Formula, System, Theory, Remark, Result
exit-channel complex of the protolysis IrF6(g) + HI(g) → IrF5I(g) + HF(g), quartet, r2SCAN-D4//ωB97X-D3(BJ), not checked against measurements; strong spin-orbit coupling is left out, ΔH_298 with respect to the isolated reactants -77.1 kJ mol⁻¹
β-Si3N4(0001) with NH2 and NH coverages of 6.0 and 6.0 nm⁻², "etch step (*N)2(*NH)GeF + HF(g) → (*N)2GeF2···*NH2 (HF adding across the Ge-N back bond (to *NH); Ge in place of the reacting Si atom), 1.50 nm² cell", r2SCAN+rVV10, this method missed its lab check on barriers; a higher saddle may lie on the way, "barrier height ΔE‡ above the adsorbed pre-reaction complex 0.98 eV; transition-state energy minus the sum of the isolated reactant energies 0.19 eV; E_a,rev 0.42 eV"
amorphous TiO2 with 4.1 OH per nm², "reaction Hf(OiPr)4 → Hf(OiPr)3* + OiPr* (Hf(OiPr)4 = tetraisopropoxohafnium), 1.46 nm² cell, gas at 10 Pa", transition-state theory on rev-vdW-DF2//r2SCAN+rVV10, this method missed its lab check on sticking probabilities; a lower path may exist; one patch of a glass that a learned potential made, "lg(k/s⁻¹) for the reaction starting from the adsorbed state, 250 °C 7.3"
Mn + Re system (two neutral atoms in free space), "lowest electronic state found, spin-unrestricted", scalar-relativistic r2SCAN, -, expectation value of the total spin-squared operator S² at r = 2.2 Å 5.28